Q: What does r2SCAN-L give for Ta2Ni3Rh [R-3m, rhombohedral] (remark: doubtful: the average over energy may be far from the value at the Fermi level itself, and can even change the other way)?
A: The density of states within about 0.2 eV of the Fermi level is 1.198 states/eV per atom.

Task: estimate the r2SCAN meta-GGA result for NiIn6 [P4/mmm, tetragonal].
Answer: energy of formation 0.0 eV per atom

Task: estimate the HSE12s result for Sc3CoAl3Si2 [P-62m, hexagonal].
Answer: density of states within about 0.2 eV of the Fermi level 0.224 states/eV per atom

Task: estimate the r2SCAN50 result for Ga2Al2BAs5 [R3m] (+1.5% biaxial strain in the (10-10) plane, other dimensions held).
Answer: calculated band gap 3.0 eV

Q: What does HSE06 hybrid DFT give for IrCu [P4mm, tetragonal]?
A: The density of states within about 0.2 eV of the Fermi level is 0.613 states/eV per atom.

Q: What does PET-OMat-S (machine-learned potential) give for AlHf4N4 [I4/m, tetragonal]?
A: The bulk modulus is 180 GPa.

Task: estimate the PET-OMat-S+D3(BJ) (machine-learned potential) result for Hg2SSe [Pmc21].
Answer: energy of formation -0.2 eV per atom

Task: estimate the EAM (force field) result for PdCu2 [C2/m, monoclinic] (at 4 GPa) (remark: without LO-TO splitting).
Answer: top optical phonon 262 cm⁻¹

Q: What does TPSS give for WCoP [P-62m, hexagonal] (remark: doubtful: it includes the strain energy of another functional's geometry)?
A: The energy of formation is -0.5 eV per atom.

Q: What does MACE-MPA-0 (machine-learned potential) give for Hf3TiIn [Imm2] (+1% uniaxial strain along [100]) (remark: without LO-TO splitting)?
A: The top optical phonon is 164 cm⁻¹.

Q: What does PET-OMat-S (machine-learned potential) give for ordered CuGaSe0.5Te1.5 [C2, monoclinic] (-2.4% biaxial strain in the (001) plane)?
A: The lowest optical phonon at the zone centre (negative if imaginary) is 50.00 cm⁻¹.

Task: estimate the r2SCAN meta-GGA result for L12 Ni3Ga.
Answer: lowest optical phonon at the zone centre (negative if imaginary) 183.6 cm⁻¹

Task: estimate the DFT (PBEsol) result for ordered Ba3Mo0.5W0.5O6 [R-3, rhombohedral].
Answer: static permittivity 19

Q: What does r2SCAN meta-GGA give for AuZn5 [P-62m, hexagonal] (-1.5% biaxial strain in the (0001) plane)?
A: The lowest optical phonon at the zone centre (negative if imaginary) is 79.39 cm⁻¹.

Q: What does DFT-LDA give for Ca2SbBr [P4/mmm, tetragonal]?
A: The calculated band gap is 0.0 eV.

Task: estimate the HSE06 hybrid DFT result for YSc2AlN4 [R-3m, rhombohedral] (at 9 GPa).
Answer: lattice constant a 3.137 Å, lattice constant c 30.61 Å, density 4.999 g/cm³, mean distance to the nearest neighbour 2.192 Å, shortest distance from Al to its first shell of neighbours 2.120 Å and longest distance from Al to its first shell of neighbours 2.120 Å